DFT results

Crystal  Space group  Functional  Shear modulus [GPa]  Young's modulus [GPa]
PrCrTeO6  P-31c, trigonal  r2SCAN+U  67  176
ScZrOsIr  F-43m, cubic  r2SCAN  96.9  250
CdZn4Te5  I-4, tetragonal  r2SCAN  22  58
Y3AuO  Cmcm, orthorhombic  r2SCAN+rVV10  45  116
CrIrO4  Cmmm, orthorhombic  r2SCAN  114  299
DyCuSn2  P4/nmm, tetragonal  r2SCAN  38  98
V3Te  Pm-3n, cubic  r2SCAN  107  270
orthorhombic As2O5  -  r2SCAN+rVV10  51  131
Th3IrSe2  C2/m, monoclinic  r2SCAN  37  96
PdSe  P42/m  r2SCAN  25  69
Sr3UN4  Fmm2, orthorhombic  r2SCAN  46  118
ZnGaSnSb3  I-42d, tetragonal  r2SCAN+rVV10  29  74